Calculated properties

* a-Ta3N5, reaction Ta-N + HF → Ta-F + H-N of one molecule with one Ta-N bond, at one 2.11 Å bond picked for a low transition state, with the attacked Ta bonded to 7 N, and the leaving N to 3 Ta at angles of 91° and 138° to the bond, in the product: r2SCAN+rVV10 (remark: a learned potential made the glass; other bonds change too; the molecule splits at another bond first; the attacked bond doesn't fully break) q_Bader(attacked Ta) 2.59 e, q_Bader(leaving N) -1.49 e, Bader charge on the F atom of the molecule -0.77 e, AIM charge on the hydrogen atom being transferred 0.46 e
* atomic N adsorbed on α-cristobalite SiO2(101) with 4.9 F per nm², coverage 0.61 per nm²: r2SCAN+rVV10 (remark: at best metastable, as a reacted form is lower in r2SCAN+rVV10; a bond of the surface opens) shortest N-Si bond length between adsorbate and surface 1.75 angstrom, shortest N-O bond length between adsorbate and surface 1.40 angstrom
* bare Ru(0001) versus methylated amorphous SiO2 (a model of SiOCH), with 2.8 Si-CH3 and 1.4 OH per nm², initial uptake of (1,3-cyclohexadiene)(p-cymene)ruthenium after the inhibitor (dimethylamino)trimethylsilane (100 Pa; a full layer wherever it stays), precursor at 10 Pa: transition-state theory on r2SCAN+rVV10 (no better than guessing on published processes) (remark: this method missed its lab check on sticking probabilities; first steps on ideal surfaces, not a film's selectivity; one patch of a glass that a learned potential made; the slab may have a lower form; this approach missed its lab check on selectivity; uptake on Ru(0001) is rough; uptake on SiOCH is rough) log10 of the relative uptake rate on Ru(0001) versus SiOCH at 150 °C 5.6
* an isolated pair of neutral Kr and W atoms, lowest electronic state found, the interaction energy over the bare nuclei's repulsion: scalar-relativistic r2SCAN (remark: not checked against measurements; lacks spin-orbit coupling, which matters here) screening function at an interatomic distance of 1.8 Å 0.000417, screening function at an interatomic distance of 2 Å 0.000222, screening function at an interatomic distance of 2.2 Å 0.000124, screening function at an interatomic distance of 2.4 Å 6.45e-05, screening function at an interatomic distance of 2.6 Å 3.33e-05, screening function at an interatomic distance of 2.8 Å 1.66e-05
* gas-phase dissociative electron attachment e⁻ + Ru(EtCp) → Ru⁻ + EtCp: r2SCAN-D4//ωB97X-D3(BJ) (remark: not checked against measurements; an atom's spin-orbit lowering may be too small) thermochemical onset at 0 K 2.25 eV
* SiO2/Si(001) (model 3), added F atom (bonded to 1 Si at 1.58 Å; 4.1 Å into the amorphous SiO2 from the interface) at a Si dangling bond (backed by three O) with added F (charge 0; 3.9 Å into the amorphous SiO2 from the interface) in a stack: r2SCAN ΔSCF on HSE06 geometries (remark: atoms' shifts narrowly missed their lab check; one small model of the interface) Si-VBM-referenced F 1s binding energy E_b with single-line calibration to experiment 686.73 eV
* decomposition of *SiH2CH3 to *CH3 and *SiH2 over ScSi(010) terminated by both Sc and Si (lattice constants c < a < b): r2SCAN+rVV10//rev-vdW-DF2 (remark: not checked against measurements; the program warned about an electronic state) reaction energy E_rxn, non-interacting separate adsorbates 0.02 eV
* amorphous oxide of In and Zn in the atomic ratio 2:1, O atom (bonded to 2 In and 1 Zn; 3.22 Å from the defect) at an O vacancy (charge +2; the missing O was bonded to 3 In and 1 Zn; nearest metals Zn at 1.9 Å, In at 2.1 Å, In at 2.4 Å, In at 2.9 Å and In at 3.3 Å): HSE06 on r2SCAN geometries (remark: such values missed their lab check; a learned potential made the glass; includes a lasting rearrangement of the glass) nuclear quadrupole coupling constant C_Q of ¹⁷O 1.95 MHz
* asymmetric 61.9° grain boundary (1 -5 5)/(-7 -1 1) (Σ17) in fcc Ag: PBEsol (remark: not checked against measurements) E_GB 0.45 J/m2
* AlN (space group P6_3mc), primary knock-on nitrogen atom, wurtzite structure, bonded to 4 Al, 192-atom cell at 0 K, kicked along [0.45 -1 0.55 0.56], 32° from pointing at a bonded neighbour, on a line that passes 1.0 Å from the Al atom 1.6 Å ahead, one trajectory after a recoil of 22.6 eV: RPBE on r2SCAN geometries (remark: not checked against measurements) maximum potential energy along the trajectory relative to the perfect crystal 18.14 eV
* β-Si3N4(0001) with 6.0 NH2 and 6.0 NH per nm², etch step (*N)HfF3 + H2O(g) → *NH + HfF3(OH)(g) (H2O breaking the last Hf-N back bond; once the site has reacted with 2 HF; Hf in place of the reacting Si atom; the site also has a dative bond to *NH2), 1.50 nm² cell: HSE06-D3(BJ)//r2SCAN+rVV10 (remark: r2SCAN+rVV10 missed its lab check on barriers) E_act (adsorbed reactants → TS) 0.62 eV, barrier height relative to the separated reactants 0.22 eV, E(TS) − E(adsorbed products) 0.95 eV, max(E_later − E_earlier) over all pairs of states on the reaction pathway, desorption included 1.86 eV
* a-In–Ga–Zn–O with cation ratio In:Ga:Zn = 1:1:4, Zn atom (bonded to 4 O; 3.62 Å from the defect) at interstitial H (charge +1; as a hydroxyl; nearest metals Zn at 2.5 Å, In at 2.6 Å, Ga at 2.7 Å, In at 2.8 Å and Zn at 2.9 Å): LAK on r2SCAN geometries (remark: such values missed their lab check; a learned potential made the glass) zinc-67 quadrupolar coupling C_Q 25.8 MHz
* gaseous SiCl2(NEt2)⁻, singlet, anion of: dichloro(diethylamido)silicon: ωB97X-D3(BJ) Hirshfeld partial charge on silicon -0.01 e, least positive Hirshfeld charge at a single Cl center -0.35 e, highest Hirshfeld charge on any Cl atom -0.31 e, Hirshfeld charge on the NEt2 ligand -0.34 e
* gas-phase reaction SnH3(OH) → SnH2(OH) + H: a collision-limit estimate on ωB97M(2)//PBE0-D3(BJ) (remark: not checked against measurements) log10 of an upper bound on the high-pressure rate constant in s⁻¹ at 200 °C -17.8, log10 of an upper bound on the high-pressure rate constant in s⁻¹ at 300 °C -11.7, log10 of an upper bound on the high-pressure rate constant in s⁻¹ at 400 °C -7.5
* low-density a-InGaZnO4 model with ρ = 5.53 g·cm⁻³, O atom (bonded to 2 In and 2 Ga at 1.88 to 2.34 Å), defect-free, quenched sample 3: HSE06 on r2SCAN geometries (remark: such values missed their lab check; a learned potential made the glass; the sign means little, as η is near 1) nuclear quadrupole coupling constant C_Q of ¹⁷O -1.69 MHz
* hydroxyl-covered (0001) face of alpha-Al2O3 bearing 15.3 bridged OH groups per square nanometre, surface O atom (bonded to H and Al, and to Al of the adsorbate; donating 2 H bonds to O; 0.2 Å above the adsorbate-free surface's top heavy atom) beside the adsorbed product of the step O-SiMe3* + AlMe3 → O-AlMe2* + SiMe4 (earlier: SiMe3(NMe2) binds at O-H and loses NMe2 as HNMe2), coverage 0.73 per nm²: r2SCAN+rVV10 (remark: the product may have lower forms) internuclear distance of the oxygen-hydrogen bond 0.99 angstrom, internuclear distance of the oxygen-aluminum bond 1.88 angstrom, distance from surface O to the bonded Al atom of the adsorbate 1.89 angstrom, shortest donated H···O hydrogen-bond length 1.83 angstrom
* 2L WSe2 (parallel, AbA/AbA), under a vertical pressure of 2 GPa, sites lettered from the bottom, anions in capitals: HSE06-D3(BJ) on r2SCAN+rVV10 geometries (remark: not checked against measurements; sensitive to the layer spacing, which this method didn't relax) stacking energy (enthalpy) relative to AbA BcB 210.91 meV per unit cell
* oxidation of the Si-Si bond in the silicon cluster model SiH2(SiH3)-SiH3 by H2SO5 in aqueous solution, 3 further explicit waters, etchant at 1 mol/L, its parts already together, one-step oxidation: PBE0-D3(BJ)/SMD//B3LYP-D4 (remark: this method missed its lab check; the change with temperature is unreliable) log10 k (Eyring, per bond, k in s⁻¹, 80 °C, 1 M preassociated etchant) -5.2, log10 k (Eyring, per bond, k in s⁻¹, 130 °C, 1 M preassociated etchant) -4.0
* Si, Ni-S pair (Ni_i–S_Si), net spin 1 μB at charge +1 and 0 μB at charge 0, in a metastable form at charge +1: DD-r2SCAN (remark: it has rearranged away from the named sites; such values missed their lab check) vertical transition energy for radiative electron capture, initial charge state +1 0.48 eV, E_opt (vertical), electron photoionization to the conduction band from charge 0 0.87 eV, classical (Franck-Condon) emission energy for radiative hole capture at charge 0 0.28 eV, vertical photoionization energy for hole emission from charge state +1 0.67 eV
* bare bixbyite Y2O3(111), reaction Y* + 3 HCl(g) + pyridine(g) → Y vacancy holding 3 H + YCl3(py)(g) (py = pyridine) at a top Y atom (originally bonded to 5 O), 1.94 nm² cell: r2SCAN+rVV10 (remark: not checked against measurements) ΔE_rxn per atom removed (overall reaction) -1.86 eV
* threefold-coordinated Ga with a dangling bond, bonded to two As and one O, near the interface of Al2O3 on the cation-terminated In0.5Ga0.5As(001) surface, 0.5 Å into the In0.5Ga0.5As from interface 2, the lower cation-terminated (001) face of In0.5Ga0.5As against Al2O3, total charge 0, reaction: Ga• + NH3 → Ga-NH2 + H: LC-ωPBE (remark: one path at one site in one model; the dangling bond's spin starts on another atom; the released atom ends up bonded, not free; not checked against measurements) energy of the initial state with respect to the neutral dangling bond plus free NH3 -0.98 eV
* bare Mo(110) surface, C atom (bonded to H and 2 C, and to 3 Mo of the surface) of intact adsorbed Pt(MeCp)Me3, coverage 0.89 per nm²: PBEsol ΔSCF on r2SCAN+rVV10 geometries (remark: its lab check passed, but had no case like this; partly dissociated, with a bond stretched by over 18%) binding energy of the C 1s photoemission line (zero at the Fermi level, calibrated using one measured line) 284.52 eV
* NiAl3 (space group Pnma), random distribution of Al on the Ni sublattice, 6.2 per 100 lattice sites, or 25% of the Ni sites: LDA on PBEsol geometries (remark: many defects may have changed form on relaxing; a cell changed shape, which a film might not allow) electronic density of states at the Fermi energy, N(E_F) 0.30 states/(eV atom)
* orthorhombic (Pca2_1) Hf0.5Zr0.5O2(001) ferroelectric capacitor with Ag(111) electrodes at zero bias, 8 cation planes thick, ordered alloy, fcc Ag strained to fit the film, abrupt single-domain model, polarization counted from cubic fluorite: HSE06 band edges on the r2SCAN+rVV10 line-up (remark: this method missed its lab check) E_C − E_F at the interface that the polarisation points away from 2.27 eV, n-type Schottky barrier with polarisation pointing towards the interface 2.50 eV, Φ_p (P pointing away from the interface) 3.50 eV, E_F − E_V at the interface that the polarisation points towards 3.27 eV
* pristine Cu(100) surface, 1.01 nm² cell: RPBE//r2SCAN+rVV10 vacuum level relative to the Fermi level 4.34 eV
* amorphous Si-O-C network in which 9% of the atoms are C and none are H (model stoichiometry Si42C10O64), reaction Si-C + HF → Si-F + H-C of one molecule with one Si-C bond, at one 1.97 Å bond picked for a low transition state, with the attacked Si bonded to 2 O and 2 C, and the leaving C to 4 Si at angles of 84°, 104° and 129° to the bond: rev-vdW-DF2 on r2SCAN+rVV10 geometries (remark: barely checked against measurements; the glass is a bond-switching model; probably about 0.2 eV too low, to judge by coupled cluster on molecules) barrier height ΔE‡ relative to the infinitely separated molecule and glass 0.82 eV, ΔE‡ relative to the molecule's lowest minimum beside the bond 1.31 eV
* product complex (PC) for the ligand exchange InCl3(g) + Al(C2H5)3(g) → In(C2H5)Cl2(g) + Al(C2H5)2Cl(g), singlet: PW6B95-D3(BJ)//ωB97X-D3(BJ) (remark: not checked against measurements) ΔH(298 K) relative to separated reactants -209.9 kJ/mol
* SiH3OC(CF3)(CHC(CF3)(O)) on Rh(211): optB88-vdW//rev-vdW-DF2 (remark: the same calculation in rev-vdW-DF2 missed its lab check on binding energies; some starts fell apart, so it may be short-lived) free energy of adsorption with harmonic vibrational contributions at 200 °C and 10 Pa -1.05 eV, free energy of adsorption with harmonic vibrational contributions at 300 °C and 10 Pa -0.74 eV, free energy of adsorption with harmonic vibrational contributions at 400 °C and 10 Pa -0.43 eV
* HfZrO4 (space group Pc), N on O's site next to W on Hf's site, polar orthorhombic phase, Hf and Zr in alternate (001) planes, charge +1, on the O site with 2 Hf at 2.04 to 2.13 Å and 1 Zr at 2.17 Å: r²SCAN Bader charge on a single O atom at 2.2 Å from the defect centre -1.27 e, q_Bader(O) averaged over 2 atoms 2.3 Å from the defect center -1.27 e, Bader charge on a single O atom at 2.5 Å from the defect centre -1.28 e, Bader charge on a single O atom at 2.6 Å from the defect centre -1.27 e, Bader charge on a single O atom at 2.9 Å from the defect centre -1.32 e, Bader charge on a single Zr atom at 3.0 Å from the defect centre 2.65 e
* the third transition state in the aqueous cleavage of the Si-N bond of Si(CH2SiH3)(OH)2-NHSiH3 (a cluster model of SiCN) by F⁻, 3 further explicit waters, etchant at 1 mol/L, associative path; at this point: Si-N breaks and H transfer: ωB97M-V/SMD//B3LYP-D4 Wiberg bond order (WBO) of the silicon–nitrogen bond to the leaving group 0.23, IAO charge on the central Si atom 1.81 e, IAO charge on the leaving N -0.98 e
* fluorinated bixbyite In2O3(111), with 3.4 F per nm², reaction InBr2* + F* + SiBr4(g) → InBr3* + SiFBr3(g) at a top In atom (originally bonded to 3 O and 3 F), 1.78 nm² cell: rev-vdW-DF2//r2SCAN+rVV10 (remark: not checked against measurements; a state may be metastable) reaction energy of the ligand's uptake -0.86 eV
* Y in place of Al at the 180° domain wall on (21-30) in wurtzite AlN, an IDB* with a kink every 2½ cells, whose step moves those kinks, charge 0, one defect per 123 Å² of wall: HSE06 on r2SCAN+rVV10 geometries (remark: not checked against measurements) defect binding energy at the domain wall, where positive values favour binding 0.093 eV, defect energy offset between the two domains, magnitude 0.000 eV